Computed values

[r2SCAN] ScSn2–Ge (110) interface: energy per unit interface area = 0.04 J m⁻²
[r2SCAN] Y–3C-SiC (110) interface: energy per unit interface area = 0.80 J m⁻²
[r2SCAN] IrSn2–AlGaN2 (0001) interface: energy per unit interface area = 1.69 J m⁻²
[r2SCAN] Ru2Si–Si (111) interface, with In segregation: energy per unit interface area = 0.29 J m⁻²
[r2SCAN] ReB2 on AlAs(001): energy per unit interface area = 3.03 J m⁻²
[r2SCAN] Hf3Si2 on diamond(001): energy per unit interface area = 3.46 J m⁻²
[r2SCAN] Zr2Si–Si (111) interface, with La segregation: energy per unit interface area = 0.35 J m⁻²
[r2SCAN] PdGa5–ZnSe (001) interface: energy per unit interface area = 0.49 J m⁻²
[r2SCAN] Zr3Au on AlGaAs2(001): energy per unit interface area = -0.06 J m⁻²
[r2SCAN] Cr3Si–Si (111) interface, with Pd segregation: energy per unit interface area = 1.15 J m⁻²
[r2SCAN] NbIr3–SiGe (100) interface: energy per unit interface area = 0.26 J m⁻²
[r2SCAN] La3In–CdS (0001) interface: energy per unit interface area = -3.54 J m⁻²